Simulation summary

[transition-state theory on r2SCAN on r2SCAN+rVV10 geometries] a-C:H network whose H atomic fraction is 36% (represented by C₉₆H₅₄), one He atom (remark: not checked against measurements; the glass is a bond-switching model; uncertain by an order of magnitude or more; a real film may be far more permeable): log10 P (P in mol m⁻¹ s⁻¹ Pa⁻¹, dilute gas, 25 °C, median of 5 cells) = -22.4, log10 P (P in mol m⁻¹ s⁻¹ Pa⁻¹, dilute gas, 200 °C, median of 5 cells) = -19.0, log10 P (P in mol m⁻¹ s⁻¹ Pa⁻¹, dilute gas, 400 °C, median of 5 cells) = -17.3
[r2SCAN-D4/SMD//B3LYP-D4] Si–O bond cleavage in Si(OH)₃-OSi(OH)₃ (SiO₂ cluster model) by two HF molecules in aqueous solution, 3 further explicit waters, etchant at 1 mol/L, its parts already together, an alternative to the lowest path found, associative path (remark: this method missed its lab check): overall free-energy barrier ΔG‡ (25 °C, largest climb from the reactants or any earlier minimum) = 43.4 kJ mol⁻¹
[transition-state theory on r2SCAN+rVV10] amorphous SiO₂ with 4.1×10¹⁴ OH/cm², methoxo(methyl)bis(methylcyclopentadienyl)hafnium adsorbed on a full inhibitor layer of butylphosphonic acid (bound by BuPO3H2 + OH* → PC4H10O3* + H2O; 3.4 per nm²), 1.45 nm² cell (remark: not checked against measurements; one patch of a glass that a learned potential made; the slab has a lower form; with estimated vibrations): Arrhenius E_des for intact molecular desorption at 250 °C = 0.78 eV, log10 of the pre-exponential factor for molecular desorption in s⁻¹ at 250 °C = 18.8, log10 of the molecular desorption rate constant in s⁻¹ at 150 °C = 9.4, log10 of the molecular desorption rate constant in s⁻¹ at 250 °C = 11.2, log10 of the molecular desorption rate constant in s⁻¹ at 350 °C = 12.4
[r2SCAN+rVV10] unsupported 8-cation-layer (110) slab cleaved from ferroelectric o-Hf₀.₅Zr₀.₅O₂ (Pca21), polar axis c, Hf and Zr in alternate planes, 2×1 cell, bare (remark: not checked against measurements): effective coordination number in cation layer 1 from the surface, averaged over both faces = 5.3, effective coordination number in cation layer 2 from the surface, averaged over both faces = 6.6, effective coordination number in cation layer 3 from the surface, averaged over both faces = 6.9, effective coordination number in cation layer 4 from the surface, averaged over both faces = 6.8
[rev-vdW-DF2] clean molybdenum (110) surface, ordered monolayer of the thiol C12H10S (R-SH → RS* + ½ H2, R = biphenyl-4-yl), 4.09 molecules per nm², 2 per cell (remark: not checked against measurements): per-molecule reaction energy ΔEr (from the uncoated surface and gaseous reactant, ΔEr < 0 favorable) = -3.10 eV, grafting energy per unit area from the vapour onto the ungrafted surface (negative = favourable) = -12.7 eV/nm², φ (uncoated substrate) = 4.84 eV
[HSE06 on r2SCAN geometries] amorphous indium-gallium oxide (1:1 In:Ga), In atom (neighbours O at 2.06, 2.11, 2.14, 2.17 and 2.30 Å; nearest metal Ga at 2.92 Å; 2.34 Å from the defect) at an O vacancy (charge +1; the missing O was bonded to 3 In and 1 Ga; nearest metals Ga at 2.1 Å, In at 2.1 Å, In at 2.3 Å, In at 2.5 Å and Ga at 3.3 Å) (remark: a learned potential made the glass; this form is never the stable one in HSE06): l = 0 component of the spin population in the atom's PAW augmentation sphere = 0.012 electrons, p component of the local spin magnetization in the PAW sphere = 0.009 electrons, d-projected spin population within the atomic PAW sphere = 0.004 electrons
[r2SCAN+rVV10] antiparallel bilayer of WSi2N4 on MoSi2N4 in AbBcBbA CbBaBbC stacking, sites lettered from the bottom, anions in capitals, strained to a common lattice (remark: not checked against measurements): E_VBM(Γ) − E_vac (top side) = -5.228 eV, fraction of the VBM state localized on layer 1 from the bottom = 3 %, fraction of the VBM state localized on layer 2 from the bottom = 97 %, energy of the conduction band bottom at K with the top-side vacuum level set to zero = -3.569 eV, CBM weight on layer 1 from the bottom = 100 %, CBM weight on layer 2 from the bottom = 0.00 %
[r2SCAN meta-GGA] amorphous In-Ga-Zn oxide (In:Ga:Zn = 1:3:2), In atom (neighbours O at 2.09, 2.10, 2.12, 2.20 and 2.33 Å; nearest metal Zn at 2.90 Å; 4.74 Å from the defect) at an O vacancy (charge +1; the missing O was bonded to 2 Ga and 1 Zn; nearest metals Ga at 1.6 Å, Zn at 1.9 Å, Ga at 2.5 Å, Ga at 3.0 Å and In at 3.5 Å) (remark: a learned potential made the glass; it may ionize in a larger cell; this form is never the stable one in HSE06): l = 0 component of the spin population in the atom's PAW augmentation sphere = 0.012 electrons, p component of the local spin magnetization in the PAW sphere = 0.004 electrons, d-projected spin population within the atomic PAW sphere = 0.001 electrons
[r2SCAN+rVV10] bare Ru(0001), Cl atom (bonded to 3 Ru of the surface; one of 2 alike) of reacted Cl2 (split into 2 × Cl (on Ru)), coverage 0.99 per nm² (remark: other products may be lower): distance from Cl to the nearest surface Ru atom = 2.47 Å, distance from Cl to the farthest surface Ru atom bonded to it = 2.48 Å, height h above the top non-H atom of the adsorbate-free slab = 1.9 Å
[ωB97M-V//ωB97X-D3(BJ)] gaseous Re(OH)3⁺, cation of: trihydroxorhenium (remark: a ground state's spin is unsure): ground-state spin multiplicity (2S + 1) = 4
[r2SCAN meta-GGA] β-Ga2O3 (space group C2/m), interstitial O next to interstitial O, in its lowest form at each charge (remark: not checked against measurements): (2+/0) thermodynamic transition level above the valence band edge = 0.44 eV, dε(+2/0)/dP, referenced to the VBM = 5 meV/GPa, pressure coefficient of the (+2/0) transition level relative to the conduction band, as depth below the CBM = 40 meV/GPa
[binary-encounter-Bethe (BEB) theory on Hartree-Fock orbitals with an ωB97M-V threshold] gaseous WF5(NH2), name: amidopentafluorotungsten (remark: not checked against measurements; Hartree-Fock's electronic state may differ from DFT's): electron-impact TICS at 12 eV = 0.0306 Å², electron-impact TICS at 15 eV = 0.257 Å², electron-impact TICS at 20 eV = 0.964 Å², electron-impact TICS at 30 eV = 3.99 Å², electron-impact TICS at 50 eV = 7.51 Å², electron-impact TICS at 70 eV = 9.09 Å²
[transition-state theory on optB88-vdW//r2SCAN+rVV10] Si(100)-(2×1), with one H on each dimer atom, reaction PH2(tBu) → PH(tBu)* + H* (opening one of the surface's Si-Si bonds; PH2(tBu) = (tert-butyl)phosphine), 1.18 nm² cell, gas at 10 Pa (remark: r2SCAN+rVV10 missed its lab check on sticking probabilities; the product can fall back, so it assumes a further step that takes 1 s): log10 of the net rate per site in s⁻¹ at 150 °C, for this reaction in the absence of competing ones = -8.4, log10 of the net rate per site in s⁻¹ at 250 °C, for this reaction in the absence of competing ones = -7.3, log10 of the net rate per site in s⁻¹ at 350 °C, for this reaction in the absence of competing ones = -8.1, log10 of the net rate per site in s⁻¹ at 450 °C, for this reaction in the absence of competing ones = -8.7
[GGA-PBEsol] Cu (space group Fm-3m), Mn solute atom at the (100) surface, unreconstructed, with the step along [011], on the vicinal (9 -1 1) surface with terraces 11.4 Å wide, one Mn per 7.6 Å of step, with Mn in place of a top-layer Cu atom at the step's foot (remark: converged only to about 0.04 eV): work function change relative to the clean surface = 0.03 eV
[detailed balance with unit sticking on RPBE//rev-vdW-DF2] I2 on Si-terminated hexagonal MoSi₂(10-11) (remark: the same calculation in rev-vdW-DF2 missed its lab check on binding energies; some starts fell apart, so it may be short-lived): lg(k_des/s⁻¹) at T = 200 °C = 12.5, lg(k_des/s⁻¹) at T = 300 °C = 13.0, lg(k_des/s⁻¹) at T = 400 °C = 13.3
[r2SCAN-D4//ωB97X-D3(BJ)] gaseous Al(iBu)3, name: triisobutylaluminium (TIBA) (remark: not checked against measurements; the ion is at best metastable): adiabatic electron affinity = 0.26 eV, vertical detachment energy (VDE) of the anion = 1.01 eV